At the DFT (r2SCAN) level, S on Si's site near the interface of pseudomorphic Si0.75Ge0.25 on Si(001) (3.4 Å into the Si from interface 1) (remark: one site in one model; shallow levels aren't counted) shows a stable defect charge at E_F − E_V = 0, with E_V that of Si0.75Ge0.25 of 1 e and a stable defect charge state at E_F = E_C of Si0.75Ge0.25 of 0.00 e.